Task: estimate the DFT (LDA) result for Cs5CuSbAs [R3m].
Answer: E_mix (ref. Cs5CuSb2 and Cs5CuAs2, both R-3m) 0.655 meV per atom, hole eff. mass (directional harmonic avg.) 0.801 m_e and highest zone-center phonon frequency of the computed cell 272.7 cm^-1